Task: estimate the vdW-DF3-opt1 result for gallium mononitride (P4₂/mnm, No. 136).
Answer: energy difference ΔE with respect to the wurtzite phase 60.68 meV atom⁻¹

Task: estimate the N12 result for aluminium nitride (P6₃/mmc, No. 194).
Answer: energy difference ΔE with respect to the wurtzite phase 271.0 meV atom⁻¹

Task: estimate the HSE06+D3(BJ) result for beryllium monosulfide (P3̄m1, No. 164) (remark: doubtful: it includes the strain energy of another functional's geometry).
Answer: energy difference ΔE with respect to the wurtzite phase 138.0 meV atom⁻¹

Task: estimate the RPA@r2SCAN result for CdO (Pm-3m).
Answer: energy difference ΔE with respect to the wurtzite phase 347.0 meV atom⁻¹